Task: estimate the r²SCAN result for Al dopant at the fcc-Cu Σ19[1-10](331) STGB (substituting on the most open Cu site, one solute atom per 1.11 nm²) (remark: this method missed its lab check).
Answer: segregation energy from substitutional solution in bulk copper (negative when the solute is bound) 0.00 eV